DFT results

## HfRh₄Zn₂Si [#123], Al on the Si site (Al_Si), 1 in 4
DFT-r2SCAN results
substitution energy: -0.69 eV

## In₅NAs₄ [#82], neutral H interstitial (Hᵢ), 30-atom cell
DFT-r2SCAN results
largest shift of a host atom: 0.542 Å